[PBEsol] GeBi2S2Te2, 2D slab, +1.6% uniaxial strain in its plane, at right angles to a shortest lattice vector (remark: doubtful): IP = 5.63 eV
[HSE06] ScInSe2Te, sheet (remark: doubtful): IP = 6.07 eV
[PBE] ScSbSe2Te, 2D slab, +0.5% biaxial strain in its plane (remark: doubtful): IP = 6.05 eV
[HSE06@PBE] PdPtSe2S2, 2D slab, +2.25% uniaxial strain along a shortest lattice vector, other dimensions held: IP = 5.99 eV
[PBEsol] In4TeSeS2, sheet (remark: doubtful): IP = 5.84 eV
[PBE] WS2, sheet, -1% biaxial strain in its plane: IP = 5.68 eV
[r2SCAN] WTe2, sheet: IP = 4.87 eV
[TPSS] Ge2Bi2S5, sheet: IP = 5.93 eV
[LAK] GeSSe, 2D slab (remark: doubtful): IP = 6.56 eV
[PBEsol] Mo3S4Te2, sheet, +1.6% uniaxial strain along a shortest lattice vector (remark: doubtful): IP = 4.86 eV
[LDA] ZrNBr, 2D slab, +2% biaxial strain in its plane: IP = 6.71 eV
[PBE] HfS3, sheet: IP = 6.15 eV